amorphous InGaZnO4 cooled from the melt at 3 K/ps, O atom (bonded to 2 In and 1 Ga; to 2 In, 1 Ga and 1 Zn without the defect; 1.50 Å from the defect) at interstitial H (charge +1; as a hydroxyl; nearest metals Zn at 2.3 Å, Zn at 2.4 Å, Zn at 2.5 Å, Ga at 2.6 Å and In at 2.9 Å) by r²SCAN (remark: such values missed their lab check; a learned potential made the glass; includes a lasting rearrangement of the glass) => electric quadrupole coupling constant C_Q of the O-17 nucleus -3.46 MHz, electric-field-gradient (EFG) asymmetry η 0.64
amorphous Ga-Zn oxide (Ga:Zn = 5:1), O atom (bonded to 2 Ga and 1 Zn; 3.24 Å from the defect) at an O vacancy holding one H (charge +1; as H on metal; the missing O was bonded to 3 Ga; nearest metals Ga at 1.7 Å, Ga at 2.7 Å, Ga at 2.8 Å, Ga at 3.1 Å and Ga at 3.4 Å) by HSE06 on r²SCAN geometries (remark: such values missed their lab check; a learned potential made the glass) => electric quadrupole coupling constant C_Q of the O-17 nucleus 4.84 MHz
non-crystalline In–Ga–Zn oxide with [In]:[Ga]:[Zn] = 1:2:1, O atom (bonded to 1 In and 2 Ga; 3.30 Å from the defect) at an O vacancy holding one H (charge -1; as H on metal; the missing O was bonded to 1 In, 1 Ga and 1 Zn; nearest metals Ga at 1.8 Å, Zn at 2.1 Å, In at 2.6 Å, Zn at 3.0 Å and Ga at 3.2 Å) by r²SCAN (remark: such values missed their lab check; a learned potential made the glass; it may ionize in a larger cell; metals trap two of the electrons, and in HSE06 such forms are almost never as stable as charge +1) => electric quadrupole coupling constant C_Q of the O-17 nucleus 5.61 MHz, electric-field-gradient (EFG) asymmetry η 0.85
non-crystalline In–Ga–Zn oxide with [In]:[Ga]:[Zn] = 2:1:2, O atom (bonded to 1 In and 2 Zn; 3.90 Å from the defect) at interstitial H (charge -1; as a hydroxyl; nearest metals Zn at 2.3 Å, Zn at 2.4 Å, In at 2.4 Å, Zn at 2.5 Å and Ga at 3.3 Å) by LAK on r²SCAN geometries (remark: such values missed their lab check; a learned potential made the glass; it may ionize in a larger cell; metals trap two of the electrons, and in HSE06 such forms are almost never as stable as charge +1) => electric quadrupole coupling constant C_Q of the O-17 nucleus 5.62 MHz
non-crystalline In–Ga–Zn oxide with [In]:[Ga]:[Zn] = 3:1:1, O atom (bonded to 2 In and 1 Ga; 2.77 Å from the defect) at an O vacancy holding one H (charge +1; as H on metal; the missing O was bonded to 3 In and 1 Zn; nearest metals In at 2.1 Å, In at 2.2 Å, Zn at 2.2 Å, In at 2.4 Å and Ga at 2.9 Å) by r²SCAN (remark: such values missed their lab check; a learned potential made the glass) => electric quadrupole coupling constant C_Q of the O-17 nucleus 5.53 MHz, electric-field-gradient (EFG) asymmetry η 0.49
non-crystalline In–Ga–Zn oxide with [In]:[Ga]:[Zn] = 1:3:6, O atom (neighbours Zn at 1.97 Å (which has 4 O), Zn at 2.04 Å (4 O), In at 2.09 Å (5 O), In at 2.33 Å (6 O); 2.45 Å from the defect) at an O vacancy (charge 0; the missing O was bonded to 1 Ga and 3 Zn; nearest metals Ga at 1.4 Å, Zn at 1.7 Å, Zn at 1.8 Å, Zn at 2.5 Å and Zn at 3.5 Å) by LAK on r²SCAN geometries (remark: such values missed their lab check; a learned potential made the glass) => electric quadrupole coupling constant C_Q of the O-17 nucleus -1.30 MHz, electric-field-gradient (EFG) asymmetry η 0.73
amorphous In-Ga-Zn oxide (In:Ga:Zn = 3:2:1), O atom (bonded to 3 In at 2.06 to 2.15 Å), defect-free, quenched sample 8 by r²SCAN (remark: such values missed their lab check; a learned potential made the glass) => electric quadrupole coupling constant C_Q of the O-17 nucleus -4.42 MHz, electric-field-gradient (EFG) asymmetry η 0.78
a-InGaO (In:Ga = 1:5), O atom (bonded to 3 In and 1 Ga; 3.49 Å from the defect) at an O vacancy holding one H (charge -1; as H on metal; the missing O was bonded to 1 In and 2 Ga; nearest metals Ga at 1.7 Å, In at 1.9 Å, Ga at 2.1 Å, Ga at 3.1 Å and Ga at 3.6 Å) by HSE06 on r²SCAN geometries (remark: such values missed their lab check; a learned potential made the glass; metals trap two of the electrons, and in HSE06 such forms are almost never as stable as charge +1) => electric quadrupole coupling constant C_Q of the O-17 nucleus 2.44 MHz
amorphous In-Ga-Zn oxide (In:Ga:Zn = 2:1:3), O atom (bonded to 1 In and 3 Zn; 3.31 Å from the defect) at an O vacancy (charge 0; the missing O was bonded to 1 In, 1 Ga and 1 Zn; nearest metals Ga at 1.7 Å, Zn at 1.7 Å, In at 2.2 Å, In at 3.0 Å and Zn at 3.3 Å) by LAK on r²SCAN geometries (remark: such values missed their lab check; a learned potential made the glass) => electric quadrupole coupling constant C_Q of the O-17 nucleus -1.46 MHz
amorphous In2O3, O atom (bonded to 4 In; 2.46 Å from the defect) at an O vacancy holding two H (charge 0; as two H on metals; the missing O was bonded to 4 In; nearest metals In at 2.1 Å, In at 2.2 Å, In at 2.4 Å, In at 2.9 Å and In at 3.9 Å) by HSE06 on r²SCAN geometries (remark: such values missed their lab check; a learned potential made the glass) => electric quadrupole coupling constant C_Q of the O-17 nucleus 1.91 MHz
amorphous In-Zn oxide (In:Zn = 2:1), O atom (bonded to 3 In and 1 Zn; 3.81 Å from the defect) at an O vacancy holding two H (charge 0; as two H on metals; the missing O was bonded to 4 In; nearest metals In at 1.7 Å, In at 2.4 Å, In at 2.4 Å, In at 2.8 Å and Zn at 3.7 Å) by HSE06 on r²SCAN geometries (remark: such values missed their lab check; a learned potential made the glass; includes a lasting rearrangement of the glass) => electric quadrupole coupling constant C_Q of the O-17 nucleus 2.21 MHz
a-InGaO (In:Ga = 1:2), O atom (bonded to 3 Ga; 2.70 Å from the defect) at an O vacancy holding one H (charge +1; as H on metal; the missing O was bonded to 1 In and 3 Ga; nearest metals Ga at 1.9 Å, Ga at 1.9 Å, Ga at 2.4 Å, In at 2.7 Å and Ga at 3.2 Å) by LAK on r²SCAN geometries (remark: such values missed their lab check; a learned potential made the glass) => electric quadrupole coupling constant C_Q of the O-17 nucleus 5.83 MHz
a-GaZnO (Ga:Zn = 1:5), O atom (bonded to 2 Ga and 1 Zn at 1.83 to 2.01 Å), defect-free, melt-quenched sample 3 by r²SCAN (remark: such values missed their lab check; a learned potential made the glass) => electric quadrupole coupling constant C_Q of the O-17 nucleus 5.11 MHz, electric-field-gradient (EFG) asymmetry η 0.89
a-InGaO (In:Ga = 1:1), O atom (bonded to 1 In and 2 Ga; 3.20 Å from the defect) at an O vacancy (charge +2; the missing O was bonded to 1 In and 2 Ga; nearest metals Ga at 2.1 Å, In at 2.3 Å, Ga at 2.4 Å, Ga at 3.0 Å and In at 3.5 Å) by LAK on r²SCAN geometries (remark: such values missed their lab check; a learned potential made the glass) => electric quadrupole coupling constant C_Q of the O-17 nucleus 4.67 MHz
a-InZnO (In:Zn = 1:2), O atom (bonded to 1 In and 3 Zn; 2.34 Å from the defect) at an O vacancy holding one H (charge +1; as H on metal; the missing O was bonded to 5 Zn; nearest metals Zn at 1.9 Å, Zn at 2.0 Å, Zn at 2.1 Å, Zn at 2.4 Å and Zn at 2.5 Å) by HSE06 on r²SCAN geometries (remark: such values missed their lab check; a learned potential made the glass) => electric quadrupole coupling constant C_Q of the O-17 nucleus 3.38 MHz
non-crystalline In–Ga–Zn oxide with [In]:[Ga]:[Zn] = 1:4:1, O atom (bonded to 2 In, 1 Ga and 1 Zn; 3.29 Å from the defect) at interstitial H (charge -1; as a hydroxyl; nearest metals Ga at 2.4 Å, Ga at 2.5 Å, Ga at 2.6 Å, Ga at 3.0 Å and In at 3.1 Å) by r²SCAN (remark: such values missed their lab check; a learned potential made the glass; metals trap two of the electrons, and in HSE06 such forms are almost never as stable as charge +1; the sign means little, as η is near 1) => electric quadrupole coupling constant C_Q of the O-17 nucleus -1.91 MHz, electric-field-gradient (EFG) asymmetry η 0.93
a-GaZnO (Ga:Zn = 2:1), O atom (bonded to 3 Ga at 1.89 to 2.00 Å), defect-free, melt-quenched sample 7 by r²SCAN (remark: such values missed their lab check; a learned potential made the glass) => electric quadrupole coupling constant C_Q of the O-17 nucleus 5.70 MHz, electric-field-gradient (EFG) asymmetry η 0.56
a-InZnO (In:Zn = 5:1), O atom (bonded to 3 In at 2.16 to 2.18 Å), defect-free, melt-quenched sample 5 by HSE06 on r²SCAN geometries (remark: such values missed their lab check; a learned potential made the glass) => electric quadrupole coupling constant C_Q of the O-17 nucleus 5.59 MHz
a-InGaO (In:Ga = 3:1), O atom (bonded to 4 In; 3.77 Å from the defect) at interstitial H (charge -1; as a hydroxyl; nearest metals In at 2.5 Å, In at 2.6 Å, In at 2.8 Å, In at 3.0 Å and In at 3.3 Å) by LAK on r²SCAN geometries (remark: such values missed their lab check; a learned potential made the glass; it may ionize in a larger cell; metals trap two of the electrons, and in HSE06 such forms are almost never as stable as charge +1) => electric quadrupole coupling constant C_Q of the O-17 nucleus -2.24 MHz
a-GaZnO (Ga:Zn = 1:2), O atom (bonded to 2 Ga and 2 Zn at 1.87 to 2.28 Å), defect-free, melt-quenched sample 6 by HSE06 on r²SCAN geometries (remark: such values missed their lab check; a learned potential made the glass) => electric quadrupole coupling constant C_Q of the O-17 nucleus -4.79 MHz
non-crystalline In–Ga–Zn oxide with [In]:[Ga]:[Zn] = 10:1:1, O atom (bonded to 4 In; 3.17 Å from the defect) at an O vacancy holding one H (charge +1; as H on metal; the missing O was bonded to 3 In and 1 Zn; nearest metals In at 2.2 Å, In at 2.3 Å, Zn at 2.7 Å, In at 2.7 Å and Zn at 3.6 Å) by LAK on r²SCAN geometries (remark: such values missed their lab check; a learned potential made the glass) => electric quadrupole coupling constant C_Q of the O-17 nucleus 2.59 MHz
non-crystalline In–Ga–Zn oxide with [In]:[Ga]:[Zn] = 4:1:1, O atom (bonded to 1 In and 3 Zn; 3.80 Å from the defect) at interstitial H (charge -1; as a hydroxyl; nearest metals Zn at 2.5 Å, In at 2.5 Å, In at 2.7 Å, In at 2.8 Å and In at 3.0 Å) by r²SCAN (remark: such values missed their lab check; a learned potential made the glass; metals trap two of the electrons, and in HSE06 such forms are almost never as stable as charge +1; includes a lasting rearrangement of the glass) => electric quadrupole coupling constant C_Q of the O-17 nucleus -2.27 MHz, electric-field-gradient (EFG) asymmetry η 0.54
amorphous Ga2O3, O atom (bonded to 3 Ga; 3.15 Å from the defect) at interstitial H (charge +1; as a hydroxyl; nearest metals Ga at 2.5 Å, Ga at 2.5 Å, Ga at 2.7 Å, Ga at 2.9 Å and Ga at 3.1 Å) by r²SCAN (remark: such values missed their lab check; a learned potential made the glass) => electric quadrupole coupling constant C_Q of the O-17 nucleus 5.49 MHz, electric-field-gradient (EFG) asymmetry η 0.41
a-InGaO (In:Ga = 2:1), O atom (bonded to 2 In and 1 Ga; 1.61 Å from the defect) at an O vacancy (charge +2; the missing O was bonded to 3 In; nearest metals In at 1.8 Å, In at 2.1 Å, In at 2.5 Å, In at 3.3 Å and Ga at 3.3 Å) by r²SCAN (remark: such values missed their lab check; a learned potential made the glass; includes a lasting rearrangement of the glass) => electric quadrupole coupling constant C_Q of the O-17 nucleus 4.63 MHz, electric-field-gradient (EFG) asymmetry η 0.55
a-InZnO (In:Zn = 1:3), O atom (bonded to 4 Zn; 2.81 Å from the defect) at interstitial H (charge -1; as H on metal; nearest metals Zn at 1.6 Å, Zn at 1.7 Å, Zn at 2.8 Å, Zn at 3.1 Å and Zn at 3.2 Å) by LAK on r²SCAN geometries (remark: such values missed their lab check; a learned potential made the glass; usually not the lowest form at this charge; includes a lasting rearrangement of the glass) => electric quadrupole coupling constant C_Q of the O-17 nucleus -1.83 MHz
amorphous In-Ga-Zn oxide (In:Ga:Zn = 2:3:1), O atom (bonded to 1 In and 2 Ga at 1.83 to 2.40 Å), defect-free, quenched sample 4 by HSE06 on r²SCAN geometries (remark: such values missed their lab check; a learned potential made the glass) => electric quadrupole coupling constant C_Q of the O-17 nucleus 4.37 MHz
non-crystalline In–Ga–Zn oxide with [In]:[Ga]:[Zn] = 1:1:4, O atom (bonded to 1 In and 2 Ga; 2.96 Å from the defect) at an O vacancy holding one H (charge -1; as H on metal; the missing O was bonded to 1 Ga and 2 Zn; nearest metals Zn at 1.4 Å, Ga at 1.8 Å, Zn at 2.0 Å, Zn at 3.4 Å and In at 3.6 Å) by r²SCAN (remark: such values missed their lab check; a learned potential made the glass; it may ionize in a larger cell; metals trap two of the electrons, and in HSE06 such forms are almost never as stable as charge +1) => electric quadrupole coupling constant C_Q of the O-17 nucleus 5.18 MHz, electric-field-gradient (EFG) asymmetry η 0.70
a-InZnO (In:Zn = 1:5), O atom (neighbours Zn at 1.98 Å (which has 4 O), Zn at 2.01 Å (4 O), Zn at 2.02 Å (4 O), Zn at 2.14 Å (4 O), Zn at 2.24 Å (4 O); 2.37 Å from the defect) at an O vacancy (charge +2; the missing O was bonded to 4 Zn; nearest metals Zn at 1.7 Å, Zn at 2.4 Å, Zn at 2.7 Å, Zn at 2.9 Å and In at 3.1 Å) by r²SCAN (remark: such values missed their lab check; a learned potential made the glass; includes a lasting rearrangement of the glass) => electric quadrupole coupling constant C_Q of the O-17 nucleus 1.61 MHz, electric-field-gradient (EFG) asymmetry η 0.74
a-GaZnO (Ga:Zn = 1:1), O atom (bonded to 1 Ga and 2 Zn; 3.78 Å from the defect) at an O vacancy (charge 0; the missing O was bonded to 2 Ga and 1 Zn; nearest metals Zn at 1.5 Å, Ga at 1.6 Å, Ga at 2.5 Å, Zn at 3.0 Å and Ga at 3.3 Å) by r²SCAN (remark: such values missed their lab check; a learned potential made the glass) => electric quadrupole coupling constant C_Q of the O-17 nucleus 4.87 MHz, electric-field-gradient (EFG) asymmetry η 0.32
amorphous In-Ga-Zn oxide (In:Ga:Zn = 5:1:3), O atom (of a hydroxyl; neighbours In at 2.11 Å (which has 6 O), Zn at 2.13 Å (5 O); H at 1.008 Å; 1.01 Å from the defect) at interstitial H (charge +1; as a hydroxyl; nearest metals In at 2.5 Å, In at 2.6 Å, Zn at 2.6 Å, In at 2.7 Å and Zn at 2.7 Å) by LAK on r²SCAN geometries (remark: such values missed their lab check; a learned potential made the glass) => electric quadrupole coupling constant C_Q of the O-17 nucleus -4.59 MHz, electric-field-gradient (EFG) asymmetry η 0.50
a-InZnO (In:Zn = 1:1), O atom (bonded to 1 In and 3 Zn; 3.32 Å from the defect) at interstitial H (charge +1; as a hydroxyl; nearest metals In at 2.4 Å, Zn at 2.4 Å, In at 2.7 Å, Zn at 2.7 Å and In at 2.7 Å) by r²SCAN (remark: such values missed their lab check; a learned potential made the glass) => electric quadrupole coupling constant C_Q of the O-17 nucleus 2.11 MHz, electric-field-gradient (EFG) asymmetry η 0.80
non-crystalline In–Ga–Zn oxide with [In]:[Ga]:[Zn] = 2:1:1, O atom (bonded to 2 Ga and 2 Zn; 3.57 Å from the defect) at an O vacancy (charge +2; the missing O was bonded to 2 Ga and 1 Zn; nearest metals Ga at 1.8 Å, Zn at 1.9 Å, Ga at 2.7 Å, Ga at 2.7 Å and Ga at 3.4 Å) by LAK on r²SCAN geometries (remark: such values missed their lab check; a learned potential made the glass; the sign means little, as η is near 1) => electric quadrupole coupling constant C_Q of the O-17 nucleus 2.14 MHz